First-principles data

* BeCSeSi, freestanding sheet: r2SCAN meta-GGA E_form 0.3 eV per atom
* orthorhombic AsB8N6P (space group No. 25), at 4.5 GPa: PET-MAD-S 1.6+D3(BJ) (machine-learned potential) cell volume per atom 10 Å³ per atom
* cubic N4Si3, (001) in-plane biaxial strain of -0.75%: non-SCC DFTB (tight binding) strain-induced change in total energy -3.001 meV/atom, direction-averaged in-plane stress σip (positive for tension) 3.812 GPa
* trigonal Al2N3Sc (space group No. 156): LAK E_form -1.5 eV per atom
* tetragonal O6RuSr2Zr (space group No. 87), (001) in-plane biaxial strain of +2%: DFT-LDA near-Fermi-level density of states (DOS, window half-width ≈ 0.2 eV) 0.322 states/eV per atom, degree of spin polarisation around EF -63.82 %, maximum spin magnetic moment on a single atom 1.381 μ_B
* CsCl-type CsI (space group No. 221): DFT (PBE) hole eff. mass (directional harmonic avg.) 1.057 mₑ
* tetragonal AgIn2LiS4 (space group No. 82): DFT (PBEsol) ρ_calc 4.242 g/cm3, mean nearest-neighbour (NN) spacing 2.445 Å, lattice constant a 5.745 Å, unit-cell parameter c 11.21 Å, average distance from the S site to its 4 nearest neighbors 2.468 Å
* tetragonal Si2Tc2Th (space group No. 139), (001) in-plane biaxial strain of +1.6%: SevenNet-l3i5 (machine-learned potential) lowest q = 0 optical phonon frequency ν_opt (minus sign if imaginary) 57.09 cm^-1
* orthorhombic Fe2MnNi6Pd3 (space group No. 25), (001) in-plane biaxial strain of +2.4%: DFT (PBE) net magnetization 1.2 μB per atom
* Ba2HfPbO6 (space group P4/mmm): HSE06@PBE (remark: doubtful: the step to a band edge, which was taken from another method's bands, may not hold here) computed bandgap energy 1.9 eV
* tetragonal AlV2Zn (space group No. 123): DFT (PBEsol) computed bandgap energy 0.0 eV
* cubic AlFe3 (space group No. 225): DFT-LDA near-Fermi-level density of states (DOS, window half-width ≈ 0.2 eV) 0.808 states/eV per atom, mean Fermi speed 2.678 10⁵ m/s, degree of spin polarisation around EF -46.31 %, Voigt–Reuss–Hill shear modulus 85.57 GPa, Young's modulus E in the Hill approximation 225.3 GPa, elastic stiffness constant C11 244.3 GPa; vs experiment: Young's modulus 141 GPa, C11 170.99 GPa (DO3)
* trigonal C7Sn (space group No. 156): revPBE computed bandgap energy 0.0 eV
* tetragonal Ag3Ni3Sn2 (space group No. 99), +3% shear deformation between [110] and [001]: DFT (PBEsol) mean nearest-neighbour (NN) spacing 2.633 Å, minimum first-shell coordination distance d_min of Sn 2.541 Å, largest Sn–ligand distance in the first coordination shell 3.197 Å
* wurtzite BeSe: DFT (PBE) computed minimum vertical band gap 3.951 eV; vs experiment: BeSe (zincblende, F-43m): smallest direct gap 5.5 eV (direct gap at zone centre)
* tetragonal ordered W0.5Mo0.5O3 (space group No. 99): SCAN (remark: doubtful) conduction-band effective mass 0.26 mₑ
* monoclinic Al6WZr (space group No. 12), under biaxial strain of +2% in the (001) plane, other dimensions fixed: DFT (PBEsol) near-Fermi-level density of states (DOS, window half-width ≈ 0.2 eV) 0.365 states/eV per atom, strain-induced change in total energy 11.54 meV/atom, direction-averaged in-plane stress σip (positive for tension) 5.456 GPa
* rhombohedral Bi2O6RuSc (space group No. 146): DFT (PBE) near-Fermi-level density of states (DOS, window half-width ≈ 0.2 eV) 0.473 states/eV per atom, degree of spin polarisation around EF -97.66 %, maximum spin magnetic moment on a single atom 0.760 μ_B
* tetragonal H2KN (space group No. 82), at 2 GPa: HSE06@PBE computed bandgap energy 3.2 eV
* tetragonal Au2F2O5Pb3 (space group No. 139): SevenNet-l3i5 (machine-learned potential) (remark: doubtful: it relaxed to a cell whose proportions differ from the given one's by over 8%; without LO-TO splitting) ω_max(Γ) 546 cm^-1
* rhombohedral N5Ta2Ti2Zr (space group No. 160): WC near-Fermi-level density of states (DOS, window half-width ≈ 0.2 eV) 0.421 states/eV per atom
* monoclinic ordered Ge2.5Sn0.5N4 (space group No. 6): PET-MAD-S 1.6 (machine-learned potential) cell volume per atom 13 Å³ per atom
* orthorhombic Au2Cu2In3Sn (space group No. 25), under biaxial strain of +2% in the (010) plane, other dimensions fixed: DFT (PBE) computed bandgap energy 0.0 eV
* trigonal AlGaIn2Sb4 (space group No. 156): PBE+D3(BJ) (remark: doubtful: it includes the strain energy of another functional's geometry) E_form 0.0 eV per atom